First-principles data

Ni(EtCp)2 adsorbed on bare Cu(111), coverage 0.67 per nm², intact by r2SCAN+rVV10 (remark: at best metastable, as a reacted form is lower in r2SCAN+rVV10) → net Bader charge on the adsorbate 0.13 e, work function change on adsorption -1.15 eV, magnitude of the adsorbate's Hirshfeld spin moment 1.70 μB